First-principles data

| formula | case | method | remark | result |
|---|---|---|---|---|
| S in place of Si at the interface of C54-TiSi2(311) on Si(111) | 1.3×10¹⁴ per cm² | r2SCAN | the contact is strongly strained; a lone dopant may differ; an idealized interface; this method failed its lab check | site energy of the impurity at a bulk Si lattice site in C54-phase TiSi₂ with respect to the main interface site 0.68 eV |
| tetragonal FePt (101) on hexagonal NbSi₂ (0001) | - | r²SCAN+rVV10 | - | ideal work of separation (W_sep) 4.23 J/m2; closest atomic contact across the interface 2.43 Å; CPD 0.79 eV |
| cubic NdB₆ (111) on orthorhombic Si₂N₂O (010) | - | r²SCAN+rVV10 | this method failed a lab check: work of separation | ideal work of separation (W_sep) 2.09 J/m2 |
| Fm-3m Au(100) on P4/nmm CaHI(001) | - | r²SCAN+rVV10 with HSE06 band edges | this method failed a lab check: a barrier's change between two metals on one substrate | electron barrier height 1.53 eV; hole barrier height 2.39 eV |
| Mo₃W in contact with amorphous Al₂O₃ | - | r2SCAN | a learned potential made the glass | vacuum WF of the gate electrode with the dielectric removed 4.032 eV; rigid work of separation 2.246 J/m2 |
| cubic Cu (111) contact to trigonal Nd₂O₂Se (0001) | - | r²SCAN+rVV10 with HSE06 band edges | this method failed a lab check: a barrier's change between two metals on one substrate; 4f levels left out | electron barrier height 1.39 eV; hole barrier height 1.59 eV |
| P63/mmc Hf2S(0001) on P3121 Te(10-10) | - | r²SCAN+rVV10 | - | closest atomic contact across the interface 2.79 Å; interfacial dipole -0.38 eV |
| tetragonal NbGa₃ (101) contact to tetragonal LaOF (101) | - | r²SCAN+rVV10 with HSE06 band edges | this method failed a lab check: a barrier's change between two metals on one substrate | electron barrier height 2.78 eV; hole barrier height 3.62 eV |
| largely disordered AuZr on amorphous ZrO2 with 7 O/nm² between them | - | r2SCAN | a learned potential made the glass; this method failed its lab check | effective workfunction Φ_eff 3.762 eV |
| TiCo₂ contact to 3C-SiC (001) | - | r2SCAN | - | interfacial energy γ 1.55 J/m2 |
| orthorhombic NiSb₂ (010) on tetragonal SrCu₂O₂ (100) | - | r²SCAN+rVV10 | - | closest atomic contact across the interface 2.19 Å; interfacial dipole 1.32 eV |
| Mo₃Si contact to c-BN (001) | - | r²SCAN with HSE06 band edges | this method failed its lab check | electron barrier height 3.61 eV; hole barrier height 2.17 eV |
| cubic NdSb (100) on cubic CdS (110) | - | r²SCAN+rVV10 | - | closest atomic contact across the interface 2.74 Å; interfacial dipole -0.71 eV |
| WSi2 on GaSb(110) | - | r²SCAN with HSE06 band edges | this method failed a lab check: a barrier's change between two contacts on one III–V crystal; this method failed a lab check: a barrier's change between two nitrides or other such compounds on Si or Ge | electron barrier height 0.26 eV; hole barrier height 0.27 eV |
| Mg₃Ni in contact with amorphous SiO₂ | - | r²SCAN with HSE06 band edges | a learned potential made the glass; doubtful | hole barrier height 5.768 eV |
| cubic Fe (110) contact to trigonal Si₃N₄ (101̄0) | - | r²SCAN+rVV10 with HSE06 band edges | this method failed a lab check: a barrier's change between two metals on one substrate | electron barrier height 3.75 eV; hole barrier height 2.40 eV |